Calculated properties

vdW-DF3-opt2 predicts that a neutral Zr vacancy in ZrTiGeSi3 (space group C2221) (36-atom cell) has a density of electronic states g(E) within roughly 0.4 eV on either side of the Fermi level of 0.444 states/eV per atom.
r2SCAN predicts that N substituting for O (site 4 of 6) in In2CrMnO6 (space group P1) (1 in 18) has a theoretical widest gap in the density of states around E<sub>F</sub> of 0.530 eV and a theoretical highest occupied to lowest unoccupied eigenvalue gap of 0.530 eV.
r2SCAN predicts that a neutral Al-on-Ta antisite (next to 3 Al, 3 Fe, 9 Mn and 1 Ta) in Ta3Mn7FeAl (space group P3m1) (36-atom cell, from the pure elements) has an E<sub>f</sub> of 0.65 eV.
HISS predicts that CdHg<sub>4</sub>SSe<sub>4</sub>(100) (space group I-4m2) (slab thickness = 4.3 Å) has an ionization energy of 6.21 eV.